First-principles data

formula & symmetry & system & theory & out-of-plane strain normal to (0001) [%] \\
\hline
InAl3N3As & P3m1 & +1% biaxial strain parallel to (0001) & DFT-PBEsol & -0.730 \\
AgCrS2 & R3m & -3% biaxial strain parallel to (0001) & DFT-PBEsol & 2.451 \\
Ta2SSe3 & R3m & +3% biaxial strain parallel to (0001) & PBE+D3(BJ) & -1.439 \\
LiVF3 & R-3 & +1% biaxial strain parallel to (0001) & DFT-PBEsol & -0.808 \\
ZrTi2 & P6/mmm & +1.5% biaxial strain parallel to (0001) & DFT-PBEsol & -0.932 \\
Zr3Si3N8 & R3 & -4.5% biaxial strain parallel to (0001) & DFT-PBEsol & 2.846 \\
GeSi2 & P-3m1 & -1.2% biaxial strain parallel to (0001) & DFT-PBEsol & 0.537 \\
GeSi7C8 & R3m & +1.6% biaxial strain parallel to (0001) & DFT-r2SCAN & -0.283 \\
SnSiGe2 & P31m & -1.5% biaxial strain parallel to (0001) & DFT-PBEsol & 0.644 \\
GeTa2C2Sn & P3m1 & -0.5% biaxial strain parallel to (0001) & DFT (LDA) & 0.416 \\
InGaSeTe & R3m & -3% biaxial strain parallel to (0001) & PBE+D3(BJ) & 2.286 \\
Cd3S2Se & P3m1 & -2% biaxial strain parallel to (0001) & DFT-PBE & 1.688 \\
Nd2O2Se & P-3m1 & -2% biaxial strain parallel to (0001) & DFT-PBE & 1.882 \\
Sc4AlN5 & R-3m & +2% biaxial strain parallel to (0001) & DFT-PBE & -0.787 \\
ScCu2GaO4 & P-3m1 & +3% biaxial strain parallel to (0001) & DFT-PBE & -1.422 \\
cinnabar HgTe & - & -2% biaxial strain parallel to (0001) & DFT-PBE & 0.994 \\
ZrPCl & P3m1 & -1.6% biaxial strain parallel to (0001) & PBE+D3(BJ) & 0.666 \\
rhombohedral MoS2 & - & +0.5% biaxial strain parallel to (0001) & PBE+D3(BJ) & -0.267 \\
CeZr & R-3m & +1% biaxial strain parallel to (0001) & DFT-PBEsol & -0.758 \\
NaTaN2 & R-3m & +1.5% biaxial strain parallel to (0001) & DFT-PBEsol & -0.582 \\
Ga6Al2P7As & P3m1 & +1.5% biaxial strain in the (0001) plane & DFT-r2SCAN & -0.534 \\
1T-TiSe2 & - & +0.75% biaxial strain parallel to (0001) & PBE+D3(BJ) & -0.381 \\
4H-ZnS & - & +0.8% biaxial strain parallel to (0001) & DFT-PBE & -0.463 \\
Hf2ZrNb3N6 & P3m1 & +1% biaxial strain in the (0001) plane & DFT (LDA) & -0.926 \\